Computed values

Crystal & Symmetry & System & Method & Remark & E$_{vac}$ − E$_F$ [eV] & experiment \\
\hline
HfNSc & P3m1, #156 & (11$\bar{2}$0) surface plane, 4.8 Å film & optB88-vdW & - & 3.2 & - \\
N$_3$Sc$_2$Zr$_2$ & C2/m, #12 & (001) surface plane, 10.9 Å film & r2SCAN+SOC & - & 3.5 & - \\
In$_2$LaMgZn & I$\bar{4}$m2, #119 & (100) surface plane, 9.0 Å film & BLYP & - & 2.9 & - \\
Ag$_2$MgPt$_5$ & I4/mmm, #139 & (100) surface plane, 9.8 Å film & PBEsol & - & 5.0 & - \\
GaNTi$_2$ & R3m, #160 & (11$\bar{2}$0) surface plane, 5.9 Å film & r2SCAN & - & 3.3 & - \\
CoGe$_2$Nb & P4/nmm, #129 & (100) surface plane, 12.9 Å film & LDA & - & 4.5 & - \\
Sc2InN & - & (10-10) film, about 14 Å thick (on the ordered crystal's own axes), with Tl for the outermost In & HSE06 & - & 3.3 & - \\
Bi$_2$Pd$_5$Sr & - & slab model of the (001) surface, about 12 Å thick (on the ordered crystal's own axes), with Sb for the outermost Bi & PBEsol & - & 4.7 & - \\
NNb$_2$Zr & P4/nmm, #129 & (100) surface plane, 4.9 Å film & PBEsol & - & 3.5 & - \\
AlCuNi & Cmcm, #63 & (010) surface plane, 5.9 Å film & r2SCAN & - & 4.6 & - \\
Ca$_3$Sr$_7$ & P$\bar{1}$, #2 & (100) surface plane, 11.1 Å film & v2-sregTM & - & 2.6 & - \\
RbNbS3 & Cmc21 & (010) surface, 18.2 Å film & PBEsol & doubtful & 4.5 & - \\
nickel & - & (111) surface plane, 6.0 Å film & PBEsol & - & 5.2 & work function = 5.3 eV ((111) face) \\
Cr$_2$GdSi$_2$ & I4/mmm, #139 & (100) surface plane, 3.8 Å film & PBEsol & - & 4.1 & - \\
Ca2AlSi & Amm2 & (010) surface, 6.6 Å film & r2SCAN+D3(BJ)-ATM & - & 3.4 & - \\
Nb4W3Mo4 & - & (110) film, about 9 Å thick (on the ordered crystal's own axes), with Cr for the outermost W & HSE06 & - & 4.1 & - \\
Ta2WCu & - & (110) film, about 9 Å thick & r2SCAN & - & 4.8 & - \\
AuPd & Pmma, #51 & (100) surface plane, 11.7 Å film & r2SCAN & - & 5.3 & - \\
Co$_2$Sb$_2$Sr & I4/mmm, #139 & (101) surface plane, 12.0 Å film & HSE06 & doubtful & 4.9 & - \\
Pd7Ag2 & - & (10-11) film, about 11 Å thick ({311} on the underlying cubic axes) & r2SCAN & - & 4.8 & - \\
YGeBi & Cmcm & (001) surface, 10.4 Å film & HSE06 & - & 4.1 & - \\
Fe2Te & P-3m1 & sheet, 2 layers & rVV10 & - & 4.2 & - \\
Al$_2$MgZn$_2$ & I4/mmm, #139 & (100) surface plane, 7.7 Å film & HSE06 & doubtful & 4.1 & - \\
Ti2NbZn3 & P4/mmm & (110) surface, 7.9 Å film & PBEsol & - & 4.1 & - \\